Computed values

* Y2CuO4 in Cmce, (311) surface, ending in half a plane of O over 2 O and O, from the bulk band edges: DFT-r2SCAN ionization potential (IP) 5.50 eV
* cubic Ag$_2$O in #224, europium substitutional on silver, in equilibrium with the host's decomposition products: r2SCAN with HSE06 band edges (remark: further charges may be stable) E$_{form}$ (E$_F$ at midgap) 1.85 eV
* GeSi$_2$O$_6$ in #15, aluminum substitutional on silicon, under the most favorable growth conditions for the defect: r2SCAN with HSE06 band edges (remark: further charges may be stable) formation energy (charge 0, Fermi level at VBM) 1.67 eV, formation energy (charge -1, Fermi level at VBM) 4.10 eV
* strontium scandium aluminum oxide Sr$_6$Sc$_2$Al$_4$O$_{15}$ in #5, praseodymium substitutional on strontium, Wyckoff position 2b at (0, 0.94, 0.5): r2SCAN with HSE06 band edges number of unpaired electrons outside 4f shells in charge state +1 0.00, number of unpaired electrons outside 4f shells in charge state 0 1, number of unpaired electrons outside 4f shells in charge state -1 0.00
* beta-CaB$_4$O$_7$, vacant oxygen site, on the 2a site, fractional coordinates 0, 0.78, 0.6: r2SCAN with HSE06 band edges E(+2/0) - E$_{VBM}$ 3.96 eV, E$_{CBM}$ - E(+2/0) 4.62 eV, acceptor ionization energy (0/-1) 5.85 eV, E$_{CBM}$ - E(0/-1) 2.74 eV, E(-1/-2) - E$_{VBM}$ 6.26 eV, E$_{CBM}$ - E(-1/-2) 2.33 eV
* monoclinic ZrO$_2$ in #14, calcium substitutional on zirconium: DFT-HSE06 (remark: the host may rearrange around Ca_Zr(0)) total magnetic moment in charge state 0 0 μ_B
* Se$_{0.938}$Fe$_{0.062}$O$_2$ in #135, random solid solution: r2SCAN+rVV10 (remark: The cell didn't keep the structure that is given, since its atoms moved up to 1.2 Å from their sites and it was strained by 5%, so its values are those of a distorted form) formation energy from the elements -0.77 eV/atom
* zinc-blende GaAs, migration of the Zr$_{\mathrm{Ga}}$–Va$_{\mathrm{Ga}}$ pair, 2- charge state: DFT-HSE06 3D migration energy barrier E$_m$ 2.10 eV, maximum saddle-point energy of jumps in which the solute moves 0.37 eV